Formula & Space group & Theory & Result \\
\hline
TlIn$_{2}$PuCl$_{6}$ & No. 14 & r2SCAN+U & nearest neighbours (Pu–Cl) 2.73 Å; nearest neighbours (In–Cl) 3.03 Å; nearest neighbours (Tl–Cl) 3.19 Å \\
Ba$_{2}$Ni$_{2}$CuN$_{2}$ & No. 64 & r²SCAN & nearest neighbours (Ni–N) 1.78 Å; nearest neighbours (Cu–N) 1.90 Å; nearest neighbours (Ba–N) 2.83 Å \\
pararammelsbergite (nickel diarsenide) & - & r²SCAN & nearest neighbours (Ni–As) 2.36 Å \\
NbFeRh$_{6}$ & No. 123 & r²SCAN & nearest neighbours (Rh–Rh) 2.67 Å; nearest neighbours (Fe–Rh) 2.69 Å; nearest neighbours (Nb–Rh) 2.71 Å \\
Ruddlesden–Popper La$_{2}$Ag$_{2}$Ti$_{3}$O$_{10}$ & - & r²SCAN & nearest neighbours (Ti–O) 1.75 Å; nearest neighbours (Ag–O) 2.27 Å; nearest neighbours (La–O) 2.54 Å \\
Ti$_{4}$Ir$_{2}$Pt$_{3}$ & No. 12 & r²SCAN & nearest neighbours (Ti–Pt) 2.63 Å; nearest neighbours (Ti–Ir) 2.66 Å \\
Er$_{2}$MoO$_{6}$ & No. 15 & r²SCAN & nearest neighbours (Mo–O) 1.78 Å; nearest neighbours (Er–O) 2.15 Å \\
La$_{3}$Pd$_{2}$Ag$_{3}$ & No. 63 & r²SCAN & nearest neighbours (Pd–Ag) 2.81 Å; nearest neighbours (La–Ag) 2.99 Å; nearest neighbours (La–Pd) 3.07 Å \\
Sc$_{3}$CuGa$_{3}$ & No. 12 & r²SCAN & nearest neighbours (Cu–Ga) 2.39 Å; nearest neighbours (Ga–Ga) 2.50 Å; nearest neighbours (Sc–Ga) 2.83 Å \\
K2RhCl2F4 & I4/mmm & r²SCAN & nearest neighbours (Rh–F) 1.91 Å; nearest neighbours (Rh–Cl) 2.33 Å; nearest neighbours (K–F) 3.13 Å \\
MnFeRuSi & No. 216 & r²SCAN & nearest neighbours (Fe–Si) 2.50 Å; nearest neighbours (Mn–Fe) 2.50 Å; nearest neighbours (Mn–Ru) 2.50 Å \\
Ba2HfRuO6 & Fm-3m & r²SCAN & nearest neighbours (Ru–O) 2.01 Å; nearest neighbours (Hf–O) 2.08 Å; nearest neighbours (Ba–O) 2.89 Å \\